DFT results

Zr4CoPd in P4/mcc | PBEsol | electronic density of states near the Fermi level (within about 0.4 eV): 1.131 states/eV per atom | shear modulus (VRH average): 24.36 GPa | Young's modulus E in the Hill approximation: 68.84 GPa | stiffness matrix element C11: 179.5 GPa | stiffness matrix element C12: 138.8 GPa | stiffness matrix element C13: 92.04 GPa